GFN1-xTB (tight binding) run on WMoS₄ (space group P-6m2), +2% strain along [11-20], no Poisson relaxation (remark: doubtful: it relaxed to a cell whose proportions differ from the given one's by over 8%) finished: electron band mass = 0.82 m0
TPSS run on BaSrHf₂O₆ (space group P4/mmm), at 4.5 gigapascals finished: electron band mass = 0.46 m0
PBE+D3 run on Sn₂S₃Se (space group Ima2), +2% (001) biaxial strain finished: electron band mass = 0.39 m0
RPBE run on LaScGa₂O₆ (space group P4/mmm) finished: electron band mass = 0.97 m0